When gamma′-Ni3Al [Pm-3m] (-2% biaxial strain in the (001) plane) is calculated with PET-OMat-S (machine-learned potential), the volume is 11.1 A^3/atom.
We ran AK13 on BaBi [P-6m2] (remark: doubtful) and found that its average high-frequency dielectric constant is 9.731 and its n_avg (long-wavelength limit, mean over directions) is 3.119.
When NbAu2Zn [Fm-3m, #225] is calculated with MACE-MPA-0 (machine-learned potential) (remark: without LO-TO splitting), the ω_max(Γ) is 139 cm^-1.
When Cu4CoAl5 [P4/mmm, #123] (cell parameters taken from Ir4CoAl5) is calculated with DFT-PBEsol, the average nearest-neighbor distance is 2.547 Å and the first-shell ⟨d⟩ at the Cu site is 2.685 Å.